First-principles data

Within PET-OMat-S+D3(BJ) (machine-learned potential), the InGa₂AlP₄ (112̄0) surface (P3m1) (9.8 Å thick) is found to have a surface energy of 0.86 J/m2.

the ScPt₄Al₃ (112̄0) surface (R3̄m) (6.4 Å thick) was studied in r2SCAN meta-GGA, where its surface energy equals 1.58 J/m2.

Within sX-LDA, the AcAt₃ (0001) surface (P6₃/m) (7.4 Å thick) (remark: doubtful: it includes the strain energy of another functional's geometry) is found to have a surface energy of 0.38 J/m2.

the RbSb (001) surface (P2₁2₁2₁) (19.1 Å thick) was studied in HSE06 hybrid DFT, where its surface energy equals 0.14 J/m2.

the Pt₂ZnGa₂ (100) surface (P4/mbm) (3.5 Å thick) was studied in HSE06 hybrid DFT (remark: doubtful: it includes the strain energy of another functional's geometry), where its surface energy equals 1.50 J/m2.

Within HISS, the Sr₅CaZn₆ (100) surface (Cmmm) (8.0 Å thick) (remark: doubtful: it includes the strain energy of another functional's geometry) is found to have a surface energy of 0.58 J/m2.

Within GGA-PBEsol, the TiPdNiAu (100) surface (I4̄m2) (7.7 Å thick) is found to have a surface energy of 2.22 J/m2.

the Y₂ZrSb₃ (100) surface (I4/mmm) (8.5 Å thick) was studied in MACE-MPA-0 (machine-learned potential), where its surface energy equals 0.90 J/m2.

the B2 CsH (110) surface (13.1 Å thick) was studied in r2SCAN meta-GGA, where its surface energy equals 0.20 J/m2.

the AgCuZn₂ (100) surface (I4̄m2) (5.6 Å thick) was studied in SCAN+rVV10 (remark: doubtful: it includes the strain energy of another functional's geometry), where its surface energy equals 1.45 J/m2.

Within SevenNet-0 (machine-learned potential), the (010) surface of Ni7In3 (C2/m) (5.7 Å film) is found to have a surface energy of 1.26 J/m2.

Within GGA-PBEsol, the (101) surface of NbW5Mo4 (P4/mmm) (12.4 Å film) is found to have a surface energy of 3.84 J/m2.

Within PET-OMat-S (machine-learned potential), the (110) surface of Co3Ni2Si5 (P4/mmm) (7.9 Å film) is found to have a surface energy of 0.73 J/m2.

the Ru₂CuAl₃ (100) surface (Pmma) (10.4 Å thick) was studied in r2SCAN meta-GGA, where its surface energy equals 2.14 J/m2.

the MgNi (101̄0) surface (P6₃/mmc) (4.3 Å thick) was studied in r2SCAN meta-GGA, where its surface energy equals 1.53 J/m2.

Within HSEsol, the Ag₄Zn (100) surface (C2/m) (9.5 Å thick) (remark: doubtful: it includes the strain energy of another functional's geometry) is found to have a surface energy of 1.17 J/m2.

The (110) surface of Sc4CoNi3 (P4/mmm) (11.0 Å film) was studied in GGA-PBEsol, where its surface energy equals 1.56 J/m2.

the AuCu₅Sn₆ (112̄0) surface (P3̄1m) (3.6 Å thick) was studied in GGA-PBEsol, where its surface energy equals 0.77 J/m2.

the Ba₂Nb₂O₇ (110) surface (C2/m) (18.6 Å thick) was studied in r2SCAN meta-GGA, where its surface energy equals 0.48 J/m2.

Within r2SCAN meta-GGA, the honeycomb layered Na₃SbCo₂O₆ (010) surface (9.1 Å thick) (remark: doubtful: the reference from which the result counts may be unsound) is found to have a surface energy of 0.63 J/m2.

Within r2SCAN meta-GGA, the (001) surface of MnRhP (Pnma) (7.0 Å film) is found to have a surface energy of 1.49 J/m2.

the La₄HfAs₅ (100) surface (I4) (4.7 Å thick) was studied in GGA-PBEsol, where its surface energy equals 1.13 J/m2.

the ScV₄Ru₅ (110) surface (P4/mmm) (6.4 Å thick) was studied in MACE-MPA-0 (machine-learned potential), where its surface energy equals 2.01 J/m2.

Within r2SCAN meta-GGA, the Sc₄RhCu₂Ga (101̄0) surface (R3̄m) (4.0 Å thick) is found to have a surface energy of 1.57 J/m2.

the Ir₄CoAl₅ (110) surface (P4/mmm) (8.4 Å thick) was studied in GGA-PBEsol, where its surface energy equals 2.25 J/m2.

Within r2SCAN+D3(BJ)-ATM, the Ti₂Rh (001) surface (Cmcm) (8.7 Å thick) (remark: doubtful: it includes the strain energy of another functional's geometry) is found to have a surface energy of 2.30 J/m2.

the Ti₂Nb₂C₃N (112̄0) surface (R3̄m) (4.6 Å thick) was studied in HSE06 hybrid DFT (remark: doubtful: it includes the strain energy of another functional's geometry), where its surface energy equals 3.53 J/m2.

the CoPtCu (110) surface (P4mm) (5.7 Å thick) was studied in EAM (force field), where its surface energy equals 2.33 J/m2.

Within MACE-MPA-0 (machine-learned potential), the (001) surface of CaFeGe2O6 (C2/c) (5.2 Å film) is found to have a surface energy of 0.79 J/m2.

the ordered CdS₀.₇₅Se₀.₂₅ (010) surface (C2/m) (9.6 Å thick) was studied in BEEF-vdW (remark: doubtful: it includes the strain energy of another functional's geometry), where its surface energy equals 0.63 J/m2.

the Lu₄Hf₃O₁₂ (110) surface (P1̄) (7.8 Å thick) was studied in HSE06 hybrid DFT, where its surface energy equals 1.25 J/m2.

Within GAM, the BaNiAuP (101) surface (P4/nmm) (11.0 Å thick) (remark: doubtful: it includes the strain energy of another functional's geometry) is found to have a surface energy of 0.47 J/m2.